- tetragonal perovskite monostrontium ruthenate [I4/mcm], Pd substituting for Ru (Pd_Ru), 1 out of 8: DFT (PBEsol) density of states within about 0.4 eV of the Fermi level 0.569 states/eV per atom, spin polarisation near the Fermi level -7.68 %, net spin moment of the cell 11.41 μB, largest spin moment on one atom 1.055 μB
- Ti2NbZn intermetallic [P4/mmm], vanadium substituting for Nb, 1 out of 8: r2SCAN meta-GGA lattice constant a 4.053 Å, lattice constant c 3.924 Å, mean distance from the doped site to its 12 nearest neighbours 2.801 Å, change in volume per atom -0.932 %
- VPtGa intermetallic [Cmcm], neutral Pt vacancy (Vac_Pt), 24-atom supercell, referenced to the pure elements: PET-OMat-S (machine-learned potential) formation energy 1.80 eV
- tantalum selenide (Ta2Se3) [P2_1/m], (110) surface plane, film thickness 5.9 Å: r2SCAN meta-GGA surface energy 0.34 J/m²
- Hf2 Pt1 S4 Se2 [P3m1], neutral Pt-on-Hf antisite defect (Pt_Hf) (next to 6 S), 36-atom supercell, referenced to the pure elements: rVV10 formation energy 4.57 eV
- Y6ZnSe5 [C2/m]: r2SCAN meta-GGA volume 24.3 Å³ per atom
- magnesium cadmium telluride (MgCd2Te3) [Cc], Ag substituting for Cd (Ag_Cd) (site 2 of 2), 1 out of 12: HSE06 hybrid DFT calculated widest gap near the Fermi level 1.960 eV, calculated gap between filled and empty levels 0.000 eV
- As2 Ga3 P1 [C222_1], (110) surface plane, film thickness 15.9 Å: HSE06 hybrid DFT calculated smallest direct gap 1.711 eV
- Be2 Bi1 P2 Sb1 Sn2 [P1]: HSE06 hybrid DFT volume 23.9 Å³ per atom
- IrNiCuAl [F-43m], (110) surface, 4.1 Å film: DFT (PBEsol) surface energy 2.17 J/m²
- KRuO3 [R-3m]: SCAN+rVV10 (remark: doubtful: it includes the strain energy of another functional's geometry) formation energy -1.43 eV per atom
- YZrBi intermetallic [I4/mmm], (100) surface plane, film thickness 4.3 Å: r2SCAN meta-GGA work function 3.57 eV
- monoclinic distrontium silicate, Ru substituting for Si (Ru_Si), 1 out of 4: r²SCAN+D3(BJ) calculated widest gap near the Fermi level 1.891 eV, calculated gap between filled and empty levels 1.169 eV
- Cl1 H1 Ni1 O1 [P6_3mc], (11-20) surface plane, film thickness 6.6 Å: r²SCAN+rVV10 surface energy 0.67 J/m²
- strontium tin fluoride (Sr2SnF8) [C2/m], Sb substituting for Sn (Sb_Sn), 1 out of 4: DFT (PBEsol) (remark: doubtful: two programs disagree under PBEsol) substitution energy 2.01 eV
- magnesium nickel oxide (Mg2NiO3) [P-3m1]: PBEsol+SOC magnetic moment 0.33 μB per atom